{"compound": "bare ruthenium (0001) substrate", "system": "band of the symmetric Ru-N stretch of N bonded to two C and two Ru (mixed with the motion of the slab's own bonds; one mode per cell) at the reacting site before the step NMe2* + H* → HNMe2 (earlier: HNMe2 dissociates at a bond to H), simulation cell of 1.0 nm²", "method": "GGA-PBEsol", "remark": "such values missed their lab check in r2SCAN+rVV10", "vibrational frequency in the harmonic approximation [1/cm]": 316}
{"compound": "amorphous In-Ga-Zn-O (In:Ga:Zn = 2:1:3)", "system": "O atom (neighbours Zn at 2.02 Å (which has 4 O), In at 2.21 Å (5 O), In at 2.21 Å (4 O), In at 2.23 Å (6 O); 3.27 Å from the defect) at an O vacancy (charge +1; the missing O was bonded to 2 In and 2 Zn; nearest metals Zn at 2.0 Å, In at 2.0 Å, In at 2.4 Å, Zn at 2.8 Å and In at 3.4 Å)", "method": "r²SCAN", "remark": "a learned potential made the glass; it may ionize in a larger cell; this form is never the stable one in HSE06", "Ns↑ − Ns↓ in the atom's PAW sphere [electrons]": 0.011, "p-orbital spin population in the atom's PAW sphere [electrons]": 0.052}
{"compound": "Ni on S's site in free-standing monolayer 2H-MoS2", "method": "r2SCAN+rVV10", "remark": "a lower bound, as the guest's own compounds aren't counted; not checked against measurements", "neutral defect formation energy (Mo-rich, Ni from fcc Ni) [eV]": 2.24, "neutral defect formation energy (S-rich, Ni from fcc Ni) [eV]": 3.62}
{"compound": "two-atom system of uncharged Cr and Os in free space", "system": "lowest electronic state found, positive when Os carries the partial positive charge", "method": "scalar-relativistic r2SCAN", "dipole at 0.7 Å internuclear separation [D]": -1.91, "dipole at 0.8 Å internuclear separation [D]": -1.59, "dipole at 0.9 Å internuclear separation [D]": -1.56, "dipole at 1 Å internuclear separation [D]": -1.60, "dipole at 1.1 Å internuclear separation [D]": -1.78, "dipole at 1.2 Å internuclear separation [D]": -0.10}
{"compound": "cubic Si", "space_group": "#227", "system": "Ge_Si at the extrinsic Frank partial, Burgers vector 1/3⟨111⟩, line along ⟨110⟩, fault plane (111), core structure: 5/7 ring, with every atom fourfold, one defect per 15.4 Å of line", "method": "dielectric-dependent r2SCAN hybrid on r2SCAN geometries", "remark": "the same calculation in r2SCAN missed its lab check", "binding energy to the dislocation in charge state 0 (positive = attractive) [eV]": 0.13}
{"compound": "low-density a-InGaZnO4 (ρ = 4.75 g/cm³)", "system": "O atom (bonded to 2 In, 1 Ga and 1 Zn; 3.03 Å from the defect) at an O vacancy holding one H (charge -1; as H on metal; the missing O was bonded to 2 In and 1 Ga; nearest metals Ga at 1.9 Å, In at 2.0 Å, In at 2.2 Å, Zn at 3.3 Å and Zn at 3.4 Å)", "method": "LAK on r2SCAN geometries", "remark": "such values missed their lab check; a learned potential made the glass; the structure isn't a minimum in HSE06; metals trap two of the electrons, and in HSE06 such forms are almost never as stable as charge +1", "C_Q(¹⁷O) [MHz]": -1.76}
{"compound": "monoclinic HfO2", "space_group": "P21/c", "system": "Y on Hf's site", "method": "r²SCAN", "closest yttrium–oxygen distance, charge state +1 [Å]": 2.17, "Δr(Y) from the lattice site, q = +1 [Å]": 0.19, "closest yttrium–oxygen distance, charge state 0 [Å]": 2.16, "Δr(Y) from the lattice site, q = 0 [Å]": 0.11}
{"compound": "the aqueous oxidation of the Si-Si bond of Si(GeH3)2(OH)-SiH3 (a cluster model of SiGe) by HO2⁻", "system": "3 further explicit waters, etchant at 1 mol/L, multistep oxidation", "method": "ωB97M-V/SMD//B3LYP-D4", "remark": "this method missed its lab check", "overall free-energy barrier ΔG‡ (25 °C, largest climb from the reactants or any earlier minimum) [kJ/mol]": 44.8, "lg(k/s⁻¹) per bond from Eyring theory at 25 °C and c(etchant) = 1 mol/L": 4.9, "log_10 of the per-bond second-order Eyring rate constant (M⁻¹ s⁻¹) at 25 °C in the dilute limit": 7.8}